Within r²SCAN, Li5Sn2 (space group R-3m, no. 166) is found to have a width of the energy window where the principal components of Re ε differ in sign of 0.00 eV, a CIELAB chroma of 6, a color coordinate L* of 68, a CIELAB a* of -2, a CIELAB b* of -6 and a lowest principal plasma energy of 3.87 eV.
CaPd2Sc (space group P4/mmm, no. 123) was studied in r²SCAN, where its width of the energy window where the principal components of Re ε differ in sign equals 0.00 eV, its CIELAB chroma equals 14, its color coordinate L* equals 78, its CIELAB a* equals 7, its CIELAB b* equals 13 and its lowest principal plasma energy equals 5.54 eV.
AlB4Sc (space group Immm, no. 71) was studied in r²SCAN, where its width of the energy window where the principal components of Re ε differ in sign equals 0.00 eV, its CIELAB chroma equals 2, its color coordinate L* equals 70, its CIELAB a* equals 0.00, its CIELAB b* equals -1 and its lowest principal plasma energy equals 4.57 eV.
AuBiPd2 (space group Fm-3m, no. 225) was studied in r²SCAN, where its width of the energy window where the principal components of Re ε differ in sign equals 0.00 eV, its CIELAB chroma equals 3, its color coordinate L* equals 79, its CIELAB a* equals 0.00, its CIELAB b* equals 3 and its lowest principal plasma energy equals 6.18 eV.
Mg3Sn (space group I4/mmm) was studied in r²SCAN, where its width of the energy window where the principal components of Re ε differ in sign equals 0.00 eV, its CIELAB chroma equals 3, its color coordinate L* equals 89, its CIELAB a* equals -1, its CIELAB b* equals -3 and its lowest principal plasma energy equals 6.82 eV.
LuMgSn (space group I4/mmm, no. 139) was studied in r2SCAN+rVV10, where its width of the energy window where the principal components of Re ε differ in sign equals 0.00 eV, its CIELAB chroma equals 6, its color coordinate L* equals 75, its CIELAB a* equals -5, its CIELAB b* equals 2 and its lowest principal plasma energy equals 2.33 eV.
CdLiMg (space group Pnma, no. 62) was studied in r²SCAN, where its width of the energy window where the principal components of Re ε differ in sign equals 0.00 eV, its CIELAB chroma equals 8, its color coordinate L* equals 86, its CIELAB a* equals -6, its CIELAB b* equals -6 and its lowest principal plasma energy equals 5.64 eV.
Within r²SCAN, Bi2Ca (space group Cmcm, no. 63) is found to have a width of the energy window where the principal components of Re ε differ in sign of 0.55 eV, a CIELAB chroma of 5, a color coordinate L* of 79, a CIELAB a* of 5, a CIELAB b* of 0.00 and a lowest principal plasma energy of 1.75 eV.
BaNi2Ge (space group Cmcm) was studied in r²SCAN, where its width of the energy window where the principal components of Re ε differ in sign equals 0.15 eV, its CIELAB chroma equals 7, its color coordinate L* equals 78, its CIELAB a* equals -2, its CIELAB b* equals 6 and its lowest principal plasma energy equals 0.98 eV.
Within r2SCAN+rVV10, Na2TiNiH6 (space group P4/mmm) is found to have a width of the energy window where the principal components of Re ε differ in sign of 0.32 eV, a CIELAB chroma of 14, a color coordinate L* of 64, a CIELAB a* of 9, a CIELAB b* of 10 and a lowest principal plasma energy of 1.93 eV.
Within r²SCAN, B2 CaHg is found to have a width of the energy window where the principal components of Re ε differ in sign of 0.00 eV, a CIELAB chroma of 14, a color coordinate L* of 85, a CIELAB a* of 5, a CIELAB b* of 13 and a lowest principal plasma energy of 6.69 eV.
Within r²SCAN, Na2Hg3PbBi4 (space group P4/mmm) is found to have a width of the energy window where the principal components of Re ε differ in sign of 0.00 eV, a CIELAB chroma of 3, a color coordinate L* of 85, a CIELAB a* of 0.00, a CIELAB b* of -3 and a lowest principal plasma energy of 1.98 eV.
Mg2HfB6 (space group P6/mmm) was studied in r2SCAN+rVV10, where its width of the energy window where the principal components of Re ε differ in sign equals 0.00 eV, its CIELAB chroma equals 8, its color coordinate L* equals 69, its CIELAB a* equals 6, its CIELAB b* equals 5 and its lowest principal plasma energy equals 4.24 eV.
Within r²SCAN, AlAuCa (space group Pnma, no. 62) is found to have a width of the energy window where the principal components of Re ε differ in sign of 0.00 eV, a CIELAB chroma of 5, a color coordinate L* of 77, a CIELAB a* of 3, a CIELAB b* of -4 and a lowest principal plasma energy of 3.45 eV.
CSnZr2 MAX phase was studied in r²SCAN, where its width of the energy window where the principal components of Re ε differ in sign equals 0.00 eV, its CIELAB chroma equals 2, its color coordinate L* equals 75, its CIELAB a* equals -1, its CIELAB b* equals -2 and its lowest principal plasma energy equals 3.64 eV.
Within r²SCAN, Ba3Nb16O23 (space group Cmmm, no. 65) is found to have a width of the energy window where the principal components of Re ε differ in sign of 0.00 eV, a CIELAB chroma of 7, a color coordinate L* of 69, a CIELAB a* of 1, a CIELAB b* of 7 and a lowest principal plasma energy of 1.19 eV.
IrLiSn4 (space group I4/mcm, no. 140) was studied in r²SCAN, where its width of the energy window where the principal components of Re ε differ in sign equals 0.00 eV, its CIELAB chroma equals 1, its color coordinate L* equals 81, its CIELAB a* equals 1, its CIELAB b* equals 0.00 and its lowest principal plasma energy equals 1.95 eV.
GaMg3Sr (space group P4/nmm, no. 129) was studied in r²SCAN, where its width of the energy window where the principal components of Re ε differ in sign equals 0.00 eV, its CIELAB chroma equals 5, its color coordinate L* equals 84, its CIELAB a* equals 3, its CIELAB b* equals -5 and its lowest principal plasma energy equals 1.92 eV.
B2Ir3Th (space group P6/mmm, no. 191) was studied in r²SCAN, where its width of the energy window where the principal components of Re ε differ in sign equals 0.36 eV, its CIELAB chroma equals 7, its color coordinate L* equals 79, its CIELAB a* equals -1, its CIELAB b* equals 7 and its lowest principal plasma energy equals 2.95 eV.
Within r²SCAN, NiSn2Sr (space group Cmcm, no. 63) is found to have a width of the energy window where the principal components of Re ε differ in sign of 0.00 eV, a CIELAB chroma of 3, a color coordinate L* of 71, a CIELAB a* of 3, a CIELAB b* of -1 and a lowest principal plasma energy of 3.85 eV.
C54 NbSi2 was studied in r2SCAN+rVV10, where its width of the energy window where the principal components of Re ε differ in sign equals 0.00 eV, its CIELAB chroma equals 2, its color coordinate L* equals 77, its CIELAB a* equals 1, its CIELAB b* equals 1 and its lowest principal plasma energy equals 3.17 eV.
Within r2SCAN+rVV10, Hg4Nb3S6 (space group P-62m) is found to have a width of the energy window where the principal components of Re ε differ in sign of 0.00 eV, a CIELAB chroma of 13, a color coordinate L* of 65, a CIELAB a* of 10, a CIELAB b* of -9 and a lowest principal plasma energy of 1.89 eV.
Within r2SCAN+rVV10, orthorhombic CuSe2 is found to have a width of the energy window where the principal components of Re ε differ in sign of 0.00 eV, a CIELAB chroma of 10, a color coordinate L* of 64, a CIELAB a* of 1, a CIELAB b* of -10 and a lowest principal plasma energy of 4.29 eV.
Within r2SCAN+rVV10, KTe6Zr2 (space group Immm, no. 71) is found to have a width of the energy window where the principal components of Re ε differ in sign of 1.11 eV, a CIELAB chroma of 6, a color coordinate L* of 64, a CIELAB a* of 4, a CIELAB b* of -4 and a lowest principal plasma energy of 0.55 eV.